Calculations on the reaction CH3O* → CH3* + O* on Al-terminated RuAl(100) with harmonic transition-state theory on optB88-vdW//rev-vdW-DF2 (remark: the same calculation in rev-vdW-DF2 missed its lab check on barriers) yield a log10 of the forward rate constant in s⁻¹ (200 °C) of -2.8, a log10 of the forward rate constant in s⁻¹ (300 °C) of 0.2, a log10 of the forward rate constant in s⁻¹ (400 °C) of 2.3 and a log10 of the backward rate constant in s⁻¹ (300 °C, per site at unit coverages) of -8.3. With harmonic transition-state theory on r2SCAN+rVV10//rev-vdW-DF2, we obtain for the reaction Mo((CH3)3CN)2(C2H5)Cl* → Mo((CH3)3CN)2Cl* + C2H5* on Mo(110) (remark: the same calculation in rev-vdW-DF2 missed its lab check on barriers; a bond is so stretched that an adsorbate may be little more than its pieces; an earlier saddle may be higher) a log10 of the forward rate constant in s⁻¹ (200 °C) of 11.2, a log10 of the forward rate constant in s⁻¹ (300 °C) of 11.4 and a log10 of the forward rate constant in s⁻¹ (400 °C) of 11.6. With harmonic transition-state theory on optB88-vdW//rev-vdW-DF2, we obtain for the reaction cyclo[CH2CH2CHCHCH]* → CpH* + H* on Al/Ir-terminated IrAl(110) (remark: the same calculation in rev-vdW-DF2 missed its lab check on barriers) a log10 of the forward rate constant in s⁻¹ (200 °C) of 8.1, a log10 of the forward rate constant in s⁻¹ (300 °C) of 9.1, a log10 of the forward rate constant in s⁻¹ (400 °C) of 9.8 and a log10 of the backward rate constant in s⁻¹ (300 °C, per site at unit coverages) of 3.5. With harmonic transition-state theory on optB88-vdW//rev-vdW-DF2, we obtain for the reaction TaCp(CO)2* → Ta(CO)2* + (Cp)* on Al-terminated Al3Ta(110) (remark: the same calculation in rev-vdW-DF2 missed its lab check on barriers; a much lower path may exist; DFT didn't follow the whole path) a log10 of the forward rate constant in s⁻¹ (200 °C) of -4.2, a log10 of the forward rate constant in s⁻¹ (300 °C) of -0.8, a log10 of the forward rate constant in s⁻¹ (400 °C) of 1.5 and a log10 of the backward rate constant in s⁻¹ (300 °C, per site at unit coverages) of 6.3.